formula & case & theory & remark & thermochemical threshold energy at 0 K [eV] \\
\hline
gas-phase dissociative ionization e⁻ + CuCl(CNMe) → Cu(CNMe) + Cl⁺ + 2 e⁻ & CNMe: methyl isocyanide & B2GP-PLYP-D3(BJ)//ωB97X-D3(BJ) & not checked against measurements & 18.17 \\
OH⁻ formation from GeH(OH)$_2$ by gas-phase DEA with loss of neutral GeH(OH) & - & CCSD(T)//ωB97X-D3(BJ) & not checked against measurements & 0.96 \\
gas-phase dissociative ionization e⁻ + InMe2I → InMe2⁺ + I + 2 e⁻ & - & B2GP-PLYP-D3(BJ)//ωB97X-D3(BJ) & not checked against measurements & 9.02 \\
gas-phase dissociative electron attachment e⁻ + AlMe2(OAc) → AlMe2⁻ + OAc & - & r2SCAN-D4//ωB97X-D3(BJ) & not checked against measurements & 4.89 \\